| crystal | space group | case | method | calculated band-gap energy [eV] |
|---|---|---|---|---|
| YMo4Cu3O12 | Im-3 | - | HSE03 | 0.00 |
| Ta6RhPt5 | Immm | (001)-oriented surface, 17.8 Å thick film | HSE | 0.00 |
| Nb2MnRu3 | P4/mmm | - | AM05 | 0.00 |
| Ba2VO4 | I4/mmm | - | HSE | 2.15 |